DFT results

DFT-PBEsol run on monoclinic SnGe4Se5 in Cm finished: formation enthalpy = -0.28 eV per atom
r2SCAN+rVV10 run on hexagonal GePbC2 in P-6m2 finished: formation enthalpy = 1.59 eV per atom